Within r²SCAN+rVV10, hydroxylated monoclinic ZrO2(001), with 7.5 bridging OH per nm², after replacing 0.9 OH per nm² by Br (1.07 nm² cell) is found to have a ΔV_vac relative to the unmodified surface, referenced to the bulk-like potential in the slab interior of 0.40 eV.